We ran DFT (r2SCAN) on O$_{\mathrm{i}}^{×}$ in MgTiTa$_2$O$_8$ (P2) (24-atom cell, from the pure elements) and found that its energy of formation is 2.02 eV. When Al$_{\mathrm{V}}^{×}$ in D022 VAl$_3$ (36-atom cell, V-rich) is calculated with SevenNet-0 (machine-learned potential), the energy of formation is 0.94 eV. We ran MACE-MPA-0 (machine-learned potential) on a neutral Hf vacancy (site 2 of 4) in Hf8N5 (P-4m2) (26-atom cell, Hf-rich) and found that its energy of formation is 2.80 eV. When Se$_{\mathrm{i}}^{×}$ in antifluorite Li$_2$Se (Fm$\bar{3}$m) (48-atom cell, Se-rich) is calculated with PBE+D3(BJ) (remark: doubtful: it includes the strain energy of another functional's geometry), the energy of formation is 1.43 eV.